First-principles data

crystal; system; functional; remark; result
the gas-phase insertion MoO2F2 + SiCl2 → MoO2(SiCl2F)F; -; ωB97X-D3(BJ); a species has a lower, rearranged form; "Mo-F distance (broken bond, in the product) 3.48 Å; Mo-F Mayer bond order (broken bond, in the product) 0.00; Mo-Si distance (new bond in the product) 2.54 Å; Mo-Si Mayer bond order (new bond in the product) 0.90; Si-F distance (new bond in the product) 1.58 Å; Si-F Mayer bond order (new bond in the product) 1.19"
gas-phase reaction MoOF4 + Si(NH2)(OSiH3)3 → MoO(NHSi(OSiH3)3)F3 + HF; "second reactant: a molecular model of an amino group on oxide; surface modeled: silicon oxynitride"; ωB97X-D3(BJ); -; "Mo-F distance (reacting bond in the first reactant) 1.84 Å; Mo-F Mayer bond order (reacting bond in the first reactant) 0.90; Hirshfeld charge on the Mo in the first reactant 1.13 e; H-N distance (reacting bond in the second reactant) 1.01 Å; H-N Mayer bond order (reacting bond in the second reactant) 0.93"
gaseous MoF4Cl2⁺; doublet, cation of: dichlorotetrafluoromolybdenum; ωB97X-D3(BJ); -; "Mo-F distance (center to ligand) 1.792 Å; shortest Mo-Cl distance (center to ligand) 2.128 Å; longest Mo-Cl distance (center to ligand) 2.779 Å; Cl-Mo-Cl angle 180 degrees; smallest Cl-Mo-F angle 77 degrees; largest Cl-Mo-F angle 103 degrees"
the gas-phase ligand exchange MoO2F2 + SiH2Cl2 → MoO2ClF + SiH2ClF; -; ωB97X-D3(BJ); -; "Mo-F distance (reacting bond in the first reactant) 1.84 Å; Mo-F Mayer bond order (reacting bond in the first reactant) 0.82; Hirshfeld charge on the Mo in the first reactant 1.10 e; Si-Cl distance (reacting bond in the second reactant) 2.04 Å; Si-Cl Mayer bond order (reacting bond in the second reactant) 1.18; Hirshfeld charge on the Si in the second reactant 0.35 e"
gas-phase reaction MoOF4 + Si(NH2)4 → MoO(NHSi(NH2)3)F3 + HF; "second reactant: a molecular model of an amino group; surface modeled: silicon nitride"; ωB97X-D3(BJ); -; "Mo-F distance (reacting bond in the first reactant) 1.84 Å; Mo-F Mayer bond order (reacting bond in the first reactant) 0.90; Hirshfeld charge on the Mo in the first reactant 1.13 e; H-N distance (reacting bond in the second reactant) 1.01 Å; H-N Mayer bond order (reacting bond in the second reactant) 0.95"
gaseous MoF(OH)⁺; quartet, cation of: fluoro(hydroxo)molybdenum; ωB97X-D3(BJ); -; "Mo-F distance 1.801 Å; Mo-O distance 1.777 Å; F-Mo-O angle 145 degrees"
TS for the gas-phase reaction of MoOF4 with Si(CH3)(OSiH3)3 to give MoO(CH3)F3 and SiF(OSiH3)3; "singlet path; second reactant: a molecular model of a methyl; surface modeled: a low-k organosilicate"; ωB97X-V; another of the model's groups binds in the highest saddle, which may lie too low; "Mo-F distance (breaking bond) 2.14 Å; Mo-F Mayer bond order (breaking bond) 0.31; Si-C distance (breaking bond) 2.16 Å; Si-C Mayer bond order (breaking bond) 0.48; Mo-C distance (forming bond) 2.31 Å; Mo-C Mayer bond order (forming bond) 0.72"
product-side complex on the gas-phase ligand-exchange pathway from MoF5 + Si2H6 to MoHF4 + SiH3SiH2F; doublet; ωB97X-D3(BJ); -; "Mo-F distance (bond that the reaction breaks) 2.45 Å; Mo-F Mayer bond order (bond that the reaction breaks) 0.14; Si-H distance (bond that the reaction breaks) 5.13 Å; Si-H Mayer bond order (bond that the reaction breaks) 0.00; Mo-H distance (bond that the reaction forms) 1.65 Å; Mo-H Mayer bond order (bond that the reaction forms) 0.97"
gaseous MoF2Cl3⁺; singlet, cation of: trichlorodifluoromolybdenum; ωB97X-D3(BJ); -; "Mo-F distance (center to ligand) 1.809 Å; Mo-Cl distance (center to ligand) 2.157 Å; Cl-Mo-Cl angle 120 degrees; Cl-Mo-F angle 90 degrees; F-Mo-F angle 180 degrees"
the reactant complex of the gas-phase ligand exchange MoF6 + AlI3 → MoF5I + AlFI2; singlet; ωB97X-D3(BJ); -; "Mo-F distance (bond that the reaction breaks) 1.93 Å; Mo-F Mayer bond order (bond that the reaction breaks) 0.55; Al-I distance (bond that the reaction breaks) 2.46 Å; Al-I Mayer bond order (bond that the reaction breaks) 1.18; Mo-I distance (bond that the reaction forms) 4.38 Å; Mo-I Mayer bond order (bond that the reaction forms) 0.03"
the reactant complex of the gas-phase reaction MoOF4 + Si(OH)(OSiH3)3 → MoO(OSi(OSiH3)3)F3 + HF; "singlet; second reactant: a molecular model of a lone silanol; surface modeled: silica"; ωB97X-D3(BJ); -; "Mo-F distance (bond that the reaction breaks) 1.85 Å; Mo-F Mayer bond order (bond that the reaction breaks) 0.90; H-O distance (bond that the reaction breaks) 0.96 Å; H-O Mayer bond order (bond that the reaction breaks) 0.90; Mo-O distance (bond that the reaction forms) 2.36 Å; Mo-O Mayer bond order (bond that the reaction forms) 0.24"
the transition state of the gas-phase reaction MoOF4 + cyclo[OSiH2OSiH2] → MoO(OSiH2OSiH2F)F3; "singlet path; second reactant: a molecular model of a siloxane ring of two Si; surface modeled: silica"; ωB97X-D3(BJ); -; "Mo-F distance (breaking bond) 2.09 Å; Mo-F Mayer bond order (breaking bond) 0.38; Si-O distance (breaking bond) 1.94 Å; Si-O Mayer bond order (breaking bond) 0.54; Mo-O distance (forming bond) 2.08 Å; Mo-O Mayer bond order (forming bond) 0.42"
reactant complex for MoOF4 + cyclo[OSiH2OSiH2OSiH2OSiH2] → MoO(OSiH2OSiH2OSiH2OSiH2F)F3 in the gas phase; "singlet; second reactant: a molecular model of a siloxane ring of four Si; surface modeled: silica"; ωB97X-D3(BJ); -; "Mo-F distance (bond that the reaction breaks) 1.86 Å; Mo-F Mayer bond order (bond that the reaction breaks) 0.86; Si-O distance (bond that the reaction breaks) 1.68 Å; Si-O Mayer bond order (bond that the reaction breaks) 0.92; Mo-O distance (bond that the reaction forms) 2.43 Å; Mo-O Mayer bond order (bond that the reaction forms) 0.21"
[MoOF4···cyclo-(OSiH2OSiH2OSiH2OSiH2)]‡ transition state on the gas-phase pathway to MoO(OSiH2OSiH2OSiH2OSiH2F)F3; "singlet path; second reactant: a molecular model of a siloxane ring of four Si; surface modeled: silica"; ωB97X-V; -; "Mo-F distance (breaking bond) 2.18 Å; Mo-F Mayer bond order (breaking bond) 0.29; Si-O distance (breaking bond) 1.93 Å; Si-O Mayer bond order (breaking bond) 0.52; Mo-O distance (forming bond) 2.01 Å; Mo-O Mayer bond order (forming bond) 0.55"
gas-phase ligand-exchange reaction MoF6 + AlCl3 → MoClF5 + AlCl2F; -; ωB97X-D3(BJ); -; "Mo-F distance (reacting bond in the first reactant) 1.82 Å; Mo-F Mayer bond order (reacting bond in the first reactant) 0.97; Hirshfeld charge on the Mo in the first reactant 1.15 e; Al-Cl distance (reacting bond in the second reactant) 2.07 Å; Al-Cl Mayer bond order (reacting bond in the second reactant) 1.27; Hirshfeld charge on the Al in the second reactant 0.54 e"
product complex of the gas-phase ligand exchange MoF6 + Al(N(CH3)2)3 → Mo(N(CH3)2)F5 + Al(N(CH3)2)2F; singlet; ωB97X-V; -; "Mo-F distance (bond that the reaction breaks) 3.65 Å; Mo-F Mayer bond order (bond that the reaction breaks) 0.00; Al-N distance (bond that the reaction breaks) 3.52 Å; Al-N Mayer bond order (bond that the reaction breaks) 0.00; Mo-N distance (bond that the reaction forms) 1.88 Å; Mo-N Mayer bond order (bond that the reaction forms) 1.38"
the gas-phase reaction MoOF4 + SiH(NH2)3 → MoH(O)F3 + SiF(NH2)3; "second reactant: a molecular model of a hydride on nitride; surface modeled: silicon nitride"; ωB97X-D3(BJ); -; "Mo-F distance (reacting bond in the first reactant) 1.84 Å; Mo-F Mayer bond order (reacting bond in the first reactant) 0.90; Hirshfeld charge on the Mo in the first reactant 1.13 e; Si-H distance (reacting bond in the second reactant) 1.49 Å; Si-H Mayer bond order (reacting bond in the second reactant) 0.95; Hirshfeld charge on the Si in the second reactant 0.42 e"
gaseous MoF4Cl2; name: dichlorotetrafluoromolybdenum; ωB97X-D3(BJ); -; "Mo-F distance (center to ligand) 1.823 Å; Mo-Cl distance (center to ligand) 2.253 Å; Cl-Mo-Cl angle 180 degrees; Cl-Mo-F angle 90 degrees; smallest F-Mo-F angle 90 degrees; largest F-Mo-F angle 180 degrees"
reactant complex for MoOF4 + cyclo[NHSiH2NHSiH2] → MoO(NHSiH2NHSiH2F)F3 in the gas phase; "singlet; second reactant: a molecular model of a silazane ring of two Si; surface modeled: silicon nitride"; ωB97X-D3(BJ); -; "Mo-F distance (bond that the reaction breaks) 1.86 Å; Mo-F Mayer bond order (bond that the reaction breaks) 0.89; Si-N distance (bond that the reaction breaks) 1.79 Å; Si-N Mayer bond order (bond that the reaction breaks) 0.90; Mo-N distance (bond that the reaction forms) 2.39 Å; Mo-N Mayer bond order (bond that the reaction forms) 0.38"
gaseous MoF4Cl⁺; singlet, cation of: chlorotetrafluoromolybdenum; ωB97X-D3(BJ); -; "Mo-F distance (center to ligand) 1.781 Å; Mo-Cl distance 2.119 Å; smallest Cl-Mo-F angle 106 degrees; largest Cl-Mo-F angle 107 degrees; smallest F-Mo-F angle 85 degrees; largest F-Mo-F angle 148 degrees"
[MoF6···cyclo-(CH2SiH2CH2SiH2)]‡ transition state on the gas-phase pathway to Mo(CH2SiH2CH2SiH2F)F5; "singlet path; second reactant: a molecular model of a carbosilane ring of two Si; surface modeled: a low-k organosilicate"; ωB97X-D3(BJ); -; "Mo-F distance (breaking bond) 2.00 Å; Mo-F Mayer bond order (breaking bond) 0.59; Si-C distance (breaking bond) 2.06 Å; Si-C Mayer bond order (breaking bond) 0.64; Mo-C distance (forming bond) 2.36 Å; Mo-C Mayer bond order (forming bond) 0.70"
gaseous MoF3; -; PBE0-D3(BJ); -; "Mo-F distance (centre to ligand) 1.852 Å; intrinsic atomic orbital charge on the central Mo 1.51 e; Bader charge on the central Mo 1.95 e"
gaseous MoF4; -; PBE0-D3(BJ); -; "Mo-F distance (centre to ligand) 1.848 Å; intrinsic atomic orbital charge on the central Mo 1.93 e; Bader charge on the central Mo 2.48 e"
reactant complex (RC) for the ligand-exchange reaction MoF6 + Al(CH3)2Cl → MoClF5 + Al(CH3)2F in the gas phase; singlet; ωB97X-D3(BJ); -; "Mo-F distance (bond that the reaction breaks) 1.88 Å; Mo-F Mayer bond order (bond that the reaction breaks) 0.68; Al-Cl distance (bond that the reaction breaks) 2.14 Å; Al-Cl Mayer bond order (bond that the reaction breaks) 1.06; Mo-Cl distance (bond that the reaction forms) 3.99 Å; Mo-Cl Mayer bond order (bond that the reaction forms) 0.03"
product-side complex on the gas-phase ligand-exchange pathway from MoF5 + Al(CH3)2Cl to MoClF4 + Al(CH3)2F; doublet; ωB97X-V; -; "Mo-F distance (bond that the reaction breaks) 2.06 Å; Mo-F Mayer bond order (bond that the reaction breaks) 0.43; Al-Cl distance (bond that the reaction breaks) 4.86 Å; Al-Cl Mayer bond order (bond that the reaction breaks) 0.00; Mo-Cl distance (bond that the reaction forms) 2.22 Å; Mo-Cl Mayer bond order (bond that the reaction forms) 1.20"
gas-phase protonolysis TS for MoF5 + HCl → MoClF4 + HF; doublet path; ωB97X-D3(BJ); -; "Mo-F distance (breaking bond) 2.04 Å; Mo-F Mayer bond order (breaking bond) 0.52; H-Cl distance (breaking bond) 1.48 Å; H-Cl Mayer bond order (breaking bond) 0.58; Mo-Cl distance (forming bond) 2.54 Å; Mo-Cl Mayer bond order (forming bond) 0.62"
reactant complex of the gas-phase reaction MoOF4 + Si(OH)3(Si(OH)3) → MoO(Si(OH)3)F3 + SiF(OH)3; "singlet; second reactant: a molecular model of an oxygen vacancy, which is an Si-Si bond; surface modeled: silica"; ωB97X-D3(BJ); -; "Mo-F distance (bond that the reaction breaks) 1.86 Å; Mo-F Mayer bond order (bond that the reaction breaks) 0.86; Si-Si distance (bond that the reaction breaks) 2.33 Å; Si-Si Mayer bond order (bond that the reaction breaks) 0.87; Mo-Si distance (bond that the reaction forms) 3.62 Å; Mo-Si Mayer bond order (bond that the reaction forms) 0.00"
transition structure for gas-phase silyl-group transfer between MoO2F2 and SiH2Cl2 to form MoO2(SiHCl2)F and HF; singlet path; ωB97X-D3(BJ); -; "Mo-F distance (breaking bond) 2.11 Å; Mo-F Mayer bond order (breaking bond) 0.39; H-Si distance (breaking bond) 1.86 Å; H-Si Mayer bond order (breaking bond) 0.28; Mo-Si distance (forming bond) 2.74 Å; Mo-Si Mayer bond order (forming bond) 0.62"
gas-phase ligand-exchange reaction MoO2F2 + Al(CH3)3 → MoO2(CH3)F + Al(CH3)2F; -; ωB97X-D3(BJ); -; "Mo-F distance (reacting bond in the first reactant) 1.84 Å; Mo-F Mayer bond order (reacting bond in the first reactant) 0.82; Hirshfeld charge on the Mo in the first reactant 1.10 e; Al-C distance (reacting bond in the second reactant) 1.96 Å; Al-C Mayer bond order (reacting bond in the second reactant) 1.05; Hirshfeld charge on the Al in the second reactant 0.59 e"
product-complex minimum on the gas-phase potential energy surface for the protolysis MoF5 + HCl → MoClF4 + HF; doublet; ωB97X-D3(BJ); -; "Mo-F distance (bond that the reaction breaks) 2.35 Å; Mo-F Mayer bond order (bond that the reaction breaks) 0.24; H-Cl distance (bond that the reaction breaks) 2.54 Å; H-Cl Mayer bond order (bond that the reaction breaks) 0.04; Mo-Cl distance (bond that the reaction forms) 2.32 Å; Mo-Cl Mayer bond order (bond that the reaction forms) 1.02"
transition state of the gas-phase protolysis MoOF4 + HN(CH3)2 → MoO(N(CH3)2)F3 + HF; singlet path; ωB97X-D3(BJ); -; "Mo-F distance (breaking bond) 2.43 Å; Mo-F Mayer bond order (breaking bond) 0.31; H-N distance (breaking bond) 1.48 Å; H-N Mayer bond order (breaking bond) 0.22; Mo-N distance (forming bond) 2.05 Å; Mo-N Mayer bond order (forming bond) 0.82"
TS of the ligand exchange MoF6(g) + AlH(CH3)2(g) → MoHF5(g) + Al(CH3)2F(g); singlet path, step 1 of 2; ωB97X-D3(BJ); -; "Mo-F distance (bond that the reaction breaks) 1.90 Å; Mo-F Mayer bond order (bond that the reaction breaks) 0.64; Al-H distance (bond that the reaction breaks) 1.61 Å; Al-H Mayer bond order (bond that the reaction breaks) 0.84; Mo-H distance (bond that the reaction forms) 3.02 Å; Mo-H Mayer bond order (bond that the reaction forms) 0.11"